Li2AgIn (space group F-43m), r2SCAN structure by LAK + Boltzmann transport with a constant mean free path (remark: the same calculation in r2SCAN missed its lab check) → weak-field ordinary Hall coefficient at 295 K 0.682 ×10⁻¹⁰ m³/C
Nb2C (space group Pnma), r2SCAN structure, axes b < c < a by r2SCAN + Boltzmann transport with a constant mean free path (remark: this method missed its lab check) → low-field Hall coefficient R0 for H ∥ a at T = 295 K -12.5 ×10⁻¹⁰ m³/C, ordinary low-field Hall coefficient RH for B ∥ b at 295 K (negative for electrons) -23.3 ×10⁻¹⁰ m³/C, low-field ordinary Hall coefficient RH at 295 K for B ∥ c -11.0 ×10⁻¹⁰ m³/C, direction-averaged ordinary low-field Hall coefficient RH at 295 K (negative for electrons) -15.6 ×10⁻¹⁰ m³/C
LuSn2 (space group Cmcm), r2SCAN structure, axes c < a < b by PBEsol + Boltzmann transport with a constant mean free path (remark: the same calculation in r2SCAN missed its lab check; the mean Hall coefficient's sign depends on the scattering that is assumed) → low-field Hall coefficient R0 for H ∥ a at T = 295 K 0.561 ×10⁻¹⁰ m³/C, ordinary low-field Hall coefficient RH for B ∥ b at 295 K (negative for electrons) -0.450 ×10⁻¹⁰ m³/C, low-field ordinary Hall coefficient RH at 295 K for B ∥ c 0.160 ×10⁻¹⁰ m³/C, direction-averaged ordinary low-field Hall coefficient RH at 295 K (negative for electrons) 0.090 ×10⁻¹⁰ m³/C
Au4Lu (space group I4/m), geometry optimized at the r²SCAN level by r2SCAN with spin–orbit coupling + Boltzmann transport with a constant mean free path (remark: the same calculation in r2SCAN missed its lab check) → low-field Hall coefficient R0 for H ∥ a at T = 295 K 3.80 ×10⁻¹⁰ m³/C, low-field ordinary Hall coefficient RH at 295 K for B ∥ c -0.272 ×10⁻¹⁰ m³/C, direction-averaged ordinary low-field Hall coefficient RH at 295 K (negative for electrons) 2.44 ×10⁻¹⁰ m³/C